Ag₂ReBr₆ in R3̄ by r²SCAN+rVV10 → maximum local moment m_max 1.93 Bohr magnetons, magnetisation μ0M 0.00 T, ferromagnetic stabilization energy relative to the lowest competing magnetic order -27 meV per magnetic atom
SnTe2 in P-3m1 by r²SCAN+rVV10 → V/N 30.8 A^3/atom
Tl₂PdCl₆ in Fm3̄m by HSE06 → theoretical bandgap 1.71 eV
MnRuO4 in I41md by HSE06 → magnetization M 0.00 Bohr magnetons per atom
PtAuZn₂ in P4/mmm by PBE → bulk modulus 139 GPa
Na₂CdS₂ in P1̄ by r2SCAN → ΔEf -1.01 eV/atom
Co₂RuO₄ in Imma by r2SCAN (remark: the magnetic order is undecided) → maximum local moment m_max 2.34 Bohr magnetons, magnetisation μ0M 0.00 T, abs(P(EF)) 0.0 %, ferromagnetic stabilization energy relative to the lowest competing magnetic order -1 meV per magnetic atom
Lu2IrPt in Fm-3m by PBE → mass per unit volume 15.62 g cm⁻³, cohesive energy of the solid 6.35 eV/atom, N(EF) 0.50 per eV per atom